Calculated properties

formula & space group & method & result \\
\hline
Ca₈PdPt₂ intermetallic & Cm & r2SCAN & orbital-resolved DOS at EF for Ca 3d (eV⁻¹ per Ca atom) 0.32; orbital-resolved DOS at EF for Pd 4d (eV⁻¹ per Pd atom) 0.057; orbital-resolved DOS at EF for Pt 5d (eV⁻¹ per Pt atom) 0.078 \\
Ni₅Cu₆Zn intermetallic & Cmmm & r2SCAN & orbital-resolved DOS at EF for Ni 3d (eV⁻¹ per Ni atom) 0.53; orbital-resolved DOS at EF for Cu 3d (eV⁻¹ per Cu atom) 0.13; orbital-resolved DOS at EF for Zn 3d (eV⁻¹ per Zn atom) 0.005 \\
SrIr₄Sn₆ intermetallic & I-42m & r2SCAN & orbital-resolved DOS at EF for Sr 4d (eV⁻¹ per Sr atom) 0.12; orbital-resolved DOS at EF for Ir 5d (eV⁻¹ per Ir atom) 0.19; orbital-resolved DOS at EF for Sn 5s (eV⁻¹ per Sn atom) 0.019; orbital-resolved DOS at EF for Sn 5p (eV⁻¹ per Sn atom) 0.17 \\
Sr₂Ga₂Ge (strontium gallium germanide) & C2/m & r2SCAN & orbital-resolved DOS at EF for Sr 4d (eV⁻¹ per Sr atom) 0.25; orbital-resolved DOS at EF for Ga 4s (eV⁻¹ per Ga atom) 0.015; orbital-resolved DOS at EF for Ga 4p (eV⁻¹ per Ga atom) 0.25; orbital-resolved DOS at EF for Ge 4s (eV⁻¹ per Ge atom) 0.015; orbital-resolved DOS at EF for Ge 4p (eV⁻¹ per Ge atom) 0.13 \\
Tm₅Ir₃ intermetallic & P4/ncc & r2SCAN & orbital-resolved DOS at EF for Tm 5d (eV⁻¹ per Tm atom) 0.59; orbital-resolved DOS at EF for Ir 5d (eV⁻¹ per Ir atom) 0.18 \\
TaVPdAu intermetallic & P4mm & r2SCAN & orbital-resolved DOS at EF for Ta 5d (eV⁻¹ per Ta atom) 0.33; orbital-resolved DOS at EF for V 3d (eV⁻¹ per V atom) 0.76; orbital-resolved DOS at EF for Pd 4d (eV⁻¹ per Pd atom) 0.097; orbital-resolved DOS at EF for Au 5d (eV⁻¹ per Au atom) 0.085 \\
MgRh₃In₂ intermetallic & Cmmm & r2SCAN & orbital-resolved DOS at EF for Rh 4d (eV⁻¹ per Rh atom) 0.37; orbital-resolved DOS at EF for In 5s (eV⁻¹ per In atom) 0.015; orbital-resolved DOS at EF for In 5p (eV⁻¹ per In atom) 0.11 \\
Fe₃Pt intermetallic & Pmmm & r2SCAN & orbital-resolved DOS at EF for Fe 3d (eV⁻¹ per Fe atom) 0.50; orbital-resolved DOS at EF for Pt 5d (eV⁻¹ per Pt atom) 0.25 \\
FeIrCuGa & F-43m & r2SCAN & orbital-resolved DOS at EF for Fe 3d (eV⁻¹ per Fe atom) 0.81; orbital-resolved DOS at EF for Ir 5d (eV⁻¹ per Ir atom) 0.48; orbital-resolved DOS at EF for Cu 3d (eV⁻¹ per Cu atom) 0.19; orbital-resolved DOS at EF for Ga 4s (eV⁻¹ per Ga atom) 0.030; orbital-resolved DOS at EF for Ga 4p (eV⁻¹ per Ga atom) 0.32 \\
Ca₃Co₂Ge₇ (calcium cobalt germanide) & Cmmm & r2SCAN & orbital-resolved DOS at EF for Ca 3d (eV⁻¹ per Ca atom) 0.26; orbital-resolved DOS at EF for Co 3d (eV⁻¹ per Co atom) 1.01; orbital-resolved DOS at EF for Ge 4s (eV⁻¹ per Ge atom) 0.067; orbital-resolved DOS at EF for Ge 4p (eV⁻¹ per Ge atom) 0.34 \\
Sc8Ni2Pt & C2/m & r2SCAN & orbital-resolved DOS at EF for Sc 3d (eV⁻¹ per Sc atom) 0.62; orbital-resolved DOS at EF for Ni 3d (eV⁻¹ per Ni atom) 0.27; orbital-resolved DOS at EF for Pt 5d (eV⁻¹ per Pt atom) 0.090 \\
Nb₂Au₃ intermetallic & I4/mmm & r2SCAN & orbital-resolved DOS at EF for Nb 4d (eV⁻¹ per Nb atom) 1.10; orbital-resolved DOS at EF for Au 5d (eV⁻¹ per Au atom) 0.15 \\
SrAlIrO₆ (strontium aluminum iridium oxide) & P312 & r2SCAN & orbital-resolved DOS at EF for Sr 4d (eV⁻¹ per Sr atom) 0.033; orbital-resolved DOS at EF for Al 3p (eV⁻¹ per Al atom) 0.020; orbital-resolved DOS at EF for Ir 5d (eV⁻¹ per Ir atom) 0.86; orbital-resolved DOS at EF for O 2p (eV⁻¹ per O atom) 0.24 \\
Sr₂MgReN₄ (strontium magnesium rhenium nitride) & P2₁/m & r2SCAN & orbital-resolved DOS at EF for Sr 4d (eV⁻¹ per Sr atom) 0.081; orbital-resolved DOS at EF for Re 5d (eV⁻¹ per Re atom) 0.48; orbital-resolved DOS at EF for N 2p (eV⁻¹ per N atom) 0.090 \\
La₂ON & P-3m1 & r2SCAN & orbital-resolved DOS at EF for La 5d (eV⁻¹ per La atom) 0.68; orbital-resolved DOS at EF for La 4f (eV⁻¹ per La atom) 0.098; orbital-resolved DOS at EF for O 2p (eV⁻¹ per O atom) 0.039; orbital-resolved DOS at EF for N 2p (eV⁻¹ per N atom) 0.047 \\
Na(O₂)₄ & R-3m & r2SCAN & orbital-resolved DOS at EF for O 2p (eV⁻¹ per O atom) 0.044 \\
Mg5Cu4 & C2/m & r2SCAN & orbital-resolved DOS at EF for Cu 3d (eV⁻¹ per Cu atom) 0.046 \\
Ca₅AgAu₂ intermetallic & I4/mcm & r2SCAN & orbital-resolved DOS at EF for Ca 3d (eV⁻¹ per Ca atom) 0.50; orbital-resolved DOS at EF for Ag 4d (eV⁻¹ per Ag atom) 0.029; orbital-resolved DOS at EF for Au 5d (eV⁻¹ per Au atom) 0.036 \\
NdOs₂Si₂ (neodymium osmium silicide) & I4/mmm & r2SCAN & orbital-resolved DOS at EF for Nd 5d (eV⁻¹ per Nd atom) 0.52; orbital-resolved DOS at EF for Os 5d (eV⁻¹ per Os atom) 0.63; orbital-resolved DOS at EF for Si 3p (eV⁻¹ per Si atom) 0.15 \\
Mg₆Ag₅Sn intermetallic & Immm & r2SCAN & orbital-resolved DOS at EF for Ag 4d (eV⁻¹ per Ag atom) 0.024; orbital-resolved DOS at EF for Sn 5s (eV⁻¹ per Sn atom) 0.058; orbital-resolved DOS at EF for Sn 5p (eV⁻¹ per Sn atom) 0.37 \\
RhAu7 & Fm-3m & r2SCAN & orbital-resolved DOS at EF for Rh 4d (eV⁻¹ per Rh atom) 1.48; orbital-resolved DOS at EF for Au 5d (eV⁻¹ per Au atom) 0.20 \\
Fe₅Ni₂ intermetallic & I4/mmm & r2SCAN & orbital-resolved DOS at EF for Fe 3d (eV⁻¹ per Fe atom) 0.53; orbital-resolved DOS at EF for Ni 3d (eV⁻¹ per Ni atom) 1.23 \\
NiZn4 & I4/m & r2SCAN & orbital-resolved DOS at EF for Ni 3d (eV⁻¹ per Ni atom) 0.32; orbital-resolved DOS at EF for Zn 3d (eV⁻¹ per Zn atom) 0.005 \\
GdRh₂B₂C & I4/mmm & r2SCAN & orbital-resolved DOS at EF for Gd 5d (eV⁻¹ per Gd atom) 0.24; orbital-resolved DOS at EF for Gd 4f (eV⁻¹ per Gd atom) 0.035; orbital-resolved DOS at EF for Rh 4d (eV⁻¹ per Rh atom) 0.50; orbital-resolved DOS at EF for B 2p (eV⁻¹ per B atom) 0.15; orbital-resolved DOS at EF for C 2p (eV⁻¹ per C atom) 0.27 \\
Ca₂Au₂Ga intermetallic & Immm & r2SCAN & orbital-resolved DOS at EF for Ca 3d (eV⁻¹ per Ca atom) 0.34; orbital-resolved DOS at EF for Au 5d (eV⁻¹ per Au atom) 0.088; orbital-resolved DOS at EF for Ga 4s (eV⁻¹ per Ga atom) 0.041; orbital-resolved DOS at EF for Ga 4p (eV⁻¹ per Ga atom) 0.92 \\
CrNi₉Zn₂ intermetallic & P4/mmm & r2SCAN & orbital-resolved DOS at EF for Cr 3d (eV⁻¹ per Cr atom) 0.97; orbital-resolved DOS at EF for Ni 3d (eV⁻¹ per Ni atom) 0.72; orbital-resolved DOS at EF for Zn 3d (eV⁻¹ per Zn atom) 0.015 \\
K₃Ce₃PuSe₈ (potassium cerium plutonium selenide) & R-3m & r²SCAN+rVV10 & orbital-resolved DOS at EF for Ce 5d (eV⁻¹ per Ce atom) 0.024; orbital-resolved DOS at EF for Ce 4f (eV⁻¹ per Ce atom) 4.11; orbital-resolved DOS at EF for Pu 6d (eV⁻¹ per Pu atom) 0.008; orbital-resolved DOS at EF for Pu 5f (eV⁻¹ per Pu atom) 3.43; orbital-resolved DOS at EF for Se 4p (eV⁻¹ per Se atom) 0.027 \\
Ca₃NbPd₁₂ intermetallic & P4/mmm & r2SCAN & orbital-resolved DOS at EF for Ca 3d (eV⁻¹ per Ca atom) 0.18; orbital-resolved DOS at EF for Nb 4d (eV⁻¹ per Nb atom) 0.99; orbital-resolved DOS at EF for Pd 4d (eV⁻¹ per Pd atom) 0.39 \\
YCo₂Al₁₀ intermetallic & Cmcm & r2SCAN & orbital-resolved DOS at EF for Y 4d (eV⁻¹ per Y atom) 0.67; orbital-resolved DOS at EF for Co 3d (eV⁻¹ per Co atom) 0.49; orbital-resolved DOS at EF for Al 3p (eV⁻¹ per Al atom) 0.17 \\
Mg₅Ge₂Bi₂ & Cmce & r2SCAN & orbital-resolved DOS at EF for Ge 4s (eV⁻¹ per Ge atom) 0.012; orbital-resolved DOS at EF for Ge 4p (eV⁻¹ per Ge atom) 0.34; orbital-resolved DOS at EF for Bi 6s (eV⁻¹ per Bi atom) 0.015; orbital-resolved DOS at EF for Bi 6p (eV⁻¹ per Bi atom) 0.57 \\
FeNi₉Ga₂ intermetallic & P4/mmm & r2SCAN & orbital-resolved DOS at EF for Fe 3d (eV⁻¹ per Fe atom) 0.19; orbital-resolved DOS at EF for Ni 3d (eV⁻¹ per Ni atom) 0.48; orbital-resolved DOS at EF for Ga 4s (eV⁻¹ per Ga atom) 0.068; orbital-resolved DOS at EF for Ga 4p (eV⁻¹ per Ga atom) 0.14 \\
CaAu4Zn2Al & R-3m & r2SCAN & orbital-resolved DOS at EF for Ca 3d (eV⁻¹ per Ca atom) 0.45; orbital-resolved DOS at EF for Au 5d (eV⁻¹ per Au atom) 0.073; orbital-resolved DOS at EF for Zn 3d (eV⁻¹ per Zn atom) 0.007; orbital-resolved DOS at EF for Al 3p (eV⁻¹ per Al atom) 0.40 \\